Calculated properties

| Compound | Symmetry | Case | Theory | Remark | Result |
|---|---|---|---|---|---|
| Ba<sub>2</sub>CaAl<sub>2</sub>P<sub>4</sub> | C2/m | lanthanum dopant on a calcium site | HSE06 | - | transition level above valence band (+1/0) 1.00 eV; transition level below conduction band (+1/0) 0.02 eV |
| ordered InAs<sub>0.5</sub>P<sub>0.5</sub> | I-42d | hydrogen in an interstitial position | HSE06 | - | transition level above valence band (+1/0) 0.91 eV; transition level below conduction band (+1/0) 0.00 eV |
| hexagonal lanthana | P-3m1 | oxygen self-interstitial complexed with a germanium dopant on a lanthanum site | r2SCAN | the host may rearrange around Ge_La–O_i(-3); some electrons of Ge_La–O_i(-5) may be the host's own; the host may rearrange around Ge_La–O_i(-5) | transition level above valence band (-3/-5) 4.07 eV |
| Cu<sub>10</sub>Te<sub>4</sub>S<sub>13</sub> | Cm | magnesium dopant on a copper site, Wyck. 4b, frac. coords. 0.21 0.25 0.5 | HSE06 | further charges may be stable | transition level above valence band (+1/0) 1.18 eV; transition level below conduction band (+1/0) 0.07 eV |